{"formula": "LaBiO₂", "sg": "R3̄m", "xc": "r2SCAN+rVV10", "density [g/cm³]": 7.51, "energy above competing phases [meV/atom]": 128, "cohesive energy [eV/atom]": 5.63, "states at Fermi level [per eV per atom]": 0.16}
{"formula": "KSiON", "sg": "Ima2", "xc": "r²SCAN", "density [g/cm³]": 3.01, "energy above competing phases [meV/atom]": 61, "cohesive energy [eV/atom]": 5.10}
{"formula": "NiMnTe₃", "sg": "R3̄m", "xc": "r2SCAN+rVV10", "density [g/cm³]": 6.95, "energy above competing phases [meV/atom]": 28, "cohesive energy [eV/atom]": 3.52, "states at Fermi level [per eV per atom]": 0.36}
{"formula": "MnTe₆O₁₃", "sg": "R3̄", "xc": "r2SCAN+U", "density [g/cm³]": 5.77, "energy above competing phases [meV/atom]": -1}
{"formula": "Ba₆Bi₂O₁₁", "sg": "P1", "xc": "r²SCAN", "density [g/cm³]": 6.66, "energy above competing phases [meV/atom]": -44, "cohesive energy [eV/atom]": 4.83}
{"formula": "Bi₂CoSnO₆", "sg": "P1̄", "xc": "r2SCAN+U+rVV10", "density [g/cm³]": 7.81}
{"formula": "MnAl4C4", "sg": "P63/mmc", "xc": "r²SCAN", "density [g/cm³]": 3.48, "energy above competing phases [meV/atom]": 179, "cohesive energy [eV/atom]": 5.36, "states at Fermi level [per eV per atom]": 0.07}
{"formula": "MnSc₂N₃", "sg": "C2/m", "xc": "r²SCAN", "density [g/cm³]": 4.80, "energy above competing phases [meV/atom]": 42, "cohesive energy [eV/atom]": 5.88}
{"formula": "CoPtGa₂O₆", "sg": "I4₁/acd", "xc": "r2SCAN+U", "density [g/cm³]": 7.64, "energy above competing phases [meV/atom]": 106}
{"formula": "Zn₃As₂", "sg": "P4₂/nmc", "case": "no spin", "lab value": "Zn3As2 (D5_9, tetragonal, P42/nmc): density 5.578 g/cm³", "xc": "r2SCAN+rVV10", "density [g/cm³]": 5.74, "cohesive energy [eV/atom]": 2.43}
{"formula": "Zn₂N", "sg": "R3̄m", "xc": "r²SCAN", "density [g/cm³]": 5.62, "cohesive energy [eV/atom]": 2.43, "states at Fermi level [per eV per atom]": 0.276}
{"formula": "BiGeS4", "sg": "P-1", "xc": "r2SCAN+rVV10", "density [g/cm³]": 4.51, "energy above competing phases [meV/atom]": 28, "cohesive energy [eV/atom]": 3.51}